Simulation summary

Compound, Case, Functional, Remark, Interatomic potential energy U(r) at r = 0.25 Å [eV], Interatomic potential energy U(r) at r = 0.3 Å [eV], Interatomic potential energy U(r) at r = 0.35 Å [eV], Interatomic potential energy U(r) at r = 0.4 Å [eV], Interatomic potential energy U(r) at r = 0.45 Å [eV], Interatomic potential energy U(r) at r = 0.5 Å [eV]
Ti + Sb system (two neutral atoms in free space), "zero of energy at infinitely separated atoms, lowest electronic state obtained", scalar-relativistic r2SCAN, not checked against measurements, 11417.1, 7372.9, 4969.6, 3485.1, 2529.1, 1884.4